First-principles data

compound, space group, functional, remark, highest zone-center phonon [cm⁻¹]
W5Ta7, "Cmmm, no. 65", PET-OMat-S (machine-learned potential), without LO-TO splitting, 188
Fe2Co5Ni2Si, P4/mmm, PET-OMat-S (machine-learned potential), without LO-TO splitting, 396